r2SCAN meta-GGA run on CrCoP (Pnma, no. 62) finished: volume = 11.5 Å³/atom
r2SCAN meta-GGA run on Ga0.633Ru0.367P (F-43m), random alloy finished: volume = 19.3 Å³/atom